compound; space group; functional; result
C14H18Cu2N2O14; P-1; r2SCAN+rVV10; "mean N Bader volume 12.4 Å^3; mean H Bader volume 3.2 Å^3; mean Cu Bader volume 9.6 Å^3; mean C Bader volume 8.5 Å^3; mean O Bader volume 16.7 Å^3"
CrIn₂F₄; I4/mmm, no. 139; r2SCAN+U; "mean In Bader volume 28.4 Å^3; mean Cr Bader volume 9.1 Å^3; mean F Bader volume 14.0 Å^3"
CuYCaS₃; P2₁/m, no. 11; r²SCAN; "mean Ca Bader volume 13.7 Å^3; mean Y Bader volume 14.1 Å^3; mean Cu Bader volume 12.7 Å^3; mean S Bader volume 29.1 Å^3"
SrTeO₄ (strontium tellurate); C2/c, no. 15; r²SCAN; "mean Sr Bader volume 17.4 Å^3; mean Te Bader volume 9.3 Å^3; mean O Bader volume 14.8 Å^3"